Computed values

1. zincblende GaAs (F-43m, #216), neutral As vacancy, gallium-rich, 32 atoms/cell: PBEsol (remark: doubtful) defect formation energy 2.69 eV
2. TaC, (110)-oriented film, ~10 Å thick: WC E_vac − E_F 4.04 eV